| Crystal | System | Functional | Remark | Quadrupole coupling C_Q of ¹⁷O [MHz] |
|---|---|---|---|---|
| low-density a-InGaZnO<sub>4</sub> (ρ = 5.53 g/cm³) | O atom (bonded to 1 In, 1 Ga and 1 Zn; 3.01 Å from the defect) at an O vacancy holding two H (charge 0; as two H on metals; the missing O was bonded to 1 In and 2 Ga; nearest metals Ga at 1.6 Å, In at 2.2 Å, Ga at 2.5 Å, Zn at 2.9 Å and Ga at 3.6 Å) | HSE06 on r2SCAN geometries | such values missed their lab check; a learned potential made the glass | 5.15 |